Computed values

1. clean monoclinic WO$_{3}$(001) surface, etch step CH3F(g) → CH3 (on 1 O) + F (on 1 W) (CH3F breaking its C-F bond), surface unit cell of 1.08 nm²: r²SCAN+rVV10 F-C distance at the transition state (a bond that the reaction breaks) 2.01 Å, lower bound on the transition state's imaginary frequency 597 cm-1
2. perovskite polymorph of LaLuO$_{3}$, single-domain (001) film, 0% biaxial epitaxial strain, Pnma, a$_{pc}$ ≤ b$_{pc}$, at 0 K and constant strain: r²SCAN+rVV10 with PBEsol's Born charges and ε∞ (remark: not checked against measurements) permittivity between fields of ±1 MV/cm (normal to the film) 27.7, polarization induced by 1 MV/cm (normal to the film) 2.37 μC/cm², energy density stored at 1 MV/cm (normal to the film) 1.20 J/cm³
3. 4-layer WSe$_{2}$ slab with the stacking sequence AbA BcB CbC BaB, stacking listed bottom to top, anions in uppercase: LDA (remark: not checked against measurements) spacing between the facing atomic planes of layers 1 and 2 (from the bottom) 3.081 Å, spacing between the facing atomic planes of layers 2 and 3 (from the bottom) 3.071 Å, spacing between the facing atomic planes of layers 3 and 4 (from the bottom) 3.083 Å
4. β-Si$_{3}$N$_{4}$(0001) slab with coverages of 6.0 nm⁻² for Si-H and 6.0 nm⁻² for NH, RuO4 adsorbed, 1.50 nm² periodic slab, gas held at 10 Pa: transition-state theory on r²SCAN+rVV10 (remark: not checked against measurements; an electron probably moves on adsorption) log10 of the equilibrium fractional coverage by the intact molecule, ignoring reactions (250 °C) -6.5
5. non-crystalline silicon oxycarbide containing 9 atom % C but no H (simulation cell Si$_{42}$C$_{10}$O$_{64}$), one H2 molecule, at the transition state in the bottleneck of one simulation cell, within a ring of 9 Si and 9 O, centered 2.41 Å from the nearest atom of the unperturbed glass, shortest contact H···O 2.11 Å: r²SCAN+rVV10 (remark: the glass is a bond-switching model) harmonic wavenumber of the guest with the glass held still (highest mode) 4440 cm-1, harmonic wavenumber of the guest with the glass held still (2nd highest mode) 560 cm-1, harmonic wavenumber of the guest with the glass held still (3rd highest mode) 330 cm-1, harmonic wavenumber of the guest with the glass held still (4th highest mode) 220 cm-1, harmonic wavenumber of the guest with the glass held still (5th highest mode) 180 cm-1
6. amorphous In-Ga-Zn oxide (In:Ga:Zn = 5:1:6), Zn atom (bonded to 4 O; 3.28 Å from the defect) at an O vacancy holding two H (charge 0; as two H on metals; the missing O was bonded to 1 In, 1 Ga and 1 Zn; nearest metals Zn at 1.9 Å, Ga at 1.9 Å, In at 2.3 Å, Zn at 3.4 Å and Zn at 3.5 Å): LAK on r²SCAN geometries (remark: such values missed their lab check; a learned potential made the glass) quadrupole coupling C_Q of ⁶⁷Zn 41.5 MHz
7. amorphous Ta2O5, reaction Ta-O + NH3 → Ta-NH2 + H-O of one molecule with one Ta-O bond, lowest found in a search over such bonds: r²SCAN on r²SCAN+rVV10 geometries (remark: the same calculation in r2SCAN+rVV10 missed its lab check on reaction energies; a learned potential made the glass; the search is unsure in glasses with a metal; the attacked bond doesn't fully break) reaction energy (from the free gas and the empty glass, negative if favourable) -0.34 eV
8. short-circuited Pt(001)/PbTiO$_{3}$(001)/Pt(001) capacitor with a tetragonal P4mm film, 13 cation planes thick, ending in TiO2, fcc Pt strained to fit the film, abrupt single-domain model, at the interface that the polarization points away from: r²SCAN+rVV10 (remark: not checked against measurements) areal density of contacts from the film's O to the electrode's Pt 13.3 per nm², shortest length of contacts from the film's O to the electrode's Pt 2.08 Å, mean length of contacts from the film's O to the electrode's Pt 2.08 Å, areal density of contacts from the film's Ti to the electrode's Pt 26.6 per nm², shortest length of contacts from the film's Ti to the electrode's Pt 3.04 Å, mean length of contacts from the film's Ti to the electrode's Pt 3.04 Å
9. the gas-phase dissociative ionization e⁻ + Ir(PH3) → Ir + PH3⁺ + 2 e⁻: CCSD(T)//ωB97X-D3(BJ) (remark: not checked against measurements; includes a large, rough spin-orbit shift) thermochemical threshold energy at 0 K 11.99 eV
10. gas-phase dissociative electron attachment e⁻ + As(NMe2)3 → As(NMe2)2 + NMe2⁻: PBE0-D3(BJ)//ωB97X-D3(BJ) (remark: not checked against measurements) thermochemical threshold energy at 0 K 1.91 eV
11. aluminum nitride, migration of the Sn interstitial, path: the lowest for long-range travel within one plane, charge 0: r²SCAN (remark: depends on the cell's size; not checked against measurements) migration barrier 1.35 eV
12. diamond cubic Si (Fd-3m), C on Si's site next to interstitial F, charge -1, Cs but nearly C2v symmetry, local vibrational mode: the 2nd highest of 3: PBEsol at r²SCAN's lattice harmonic wavenumber (64-site cell, one k-point) 639 cm-1
13. HfF$_{4}$(100), reaction Hf(acnac)* + F* + Hacnac(g) → Hf(acnac)2* + HF(g) (acnac = 4-iminopent-2-en-2-olate) at a top Hf atom (originally bonded to 6 F), surface unit cell of 1.52 nm²: ωB97M-V//r²SCAN+rVV10 (remark: not checked against measurements; a state may be metastable) reaction energy of the ligand's uptake 0.33 eV
14. pair of neutral Nb and La atoms in vacuum, lowest electronic state found, unrestricted calculation: scalar-relativistic PBE0 (remark: unlike r2SCAN's) net number of unpaired spins (1.4 Å apart) 2, net number of unpaired spins (1.5 Å apart) 2, net number of unpaired spins (1.6 Å apart) 2, net number of unpaired spins (1.8 Å apart) 2, net number of unpaired spins (2 Å apart) 2
15. CH$_{2}$CNH/NiSi$_{2}$(111) (Si-terminated): r²SCAN+rVV10//rev-vdW-DF2 (remark: the same calculation in rev-vdW-DF2 missed its lab check on binding energies) harmonic free energy of adsorption at 10 Pa (200 °C) -0.82 eV, harmonic free energy of adsorption at 10 Pa (300 °C) -0.52 eV, harmonic free energy of adsorption at 10 Pa (400 °C) -0.24 eV
16. an adlayer of atomic P on Pt(111), 1.29 nm² cell: rev-vdW-DF2 (remark: the surface itself rearranges) mean formation energy per adsorbate (9.3 per nm², against PH3(g) and H2(g)) -1.38 eV, mean formation energy per adsorbate (11.7 per nm², against PH3(g) and H2(g)) -1.12 eV